With r2SCAN shifted to the HSE06 gap, we obtain for SrRuTeO6 (space group P312) an α at 589 nm (direct transitions only) of 20 per μm.